Mo2Sb3 (C2/m, monoclinic) | HSE06 | density of electronic states g(E) within roughly 0.2 eV on either side of the Fermi level: 0.258 states/eV per atom
HfTa2C2(010) slab (Immm, orthorhombic), d_slab = 6.5 Å | HSE06 | density of electronic states g(E) within roughly 0.2 eV on either side of the Fermi level: 0.289 states/eV per atom
La3Cr2N6 (I4/mmm), (101) surface, 7.5 Å film | r2SCAN | density of electronic states g(E) within roughly 0.2 eV on either side of the Fermi level: 0.382 states/eV per atom | spin polarisation near the Fermi level: 95.48 %
TiRuRhZn(110) slab (P4mm, tetragonal), d_slab = 8.6 Å | r2SCAN | density of electronic states g(E) within roughly 0.2 eV on either side of the Fermi level: 0.576 states/eV per atom